Simulation summary

DFT (r2SCAN) run on CuAu-type In0.5Ga0.5As, S_i diffusion, an ordered alloy, path: the lowest for long-range travel within one plane, charge 0 (remark: not checked against measurements) finished: migration energy barrier = 0.87 eV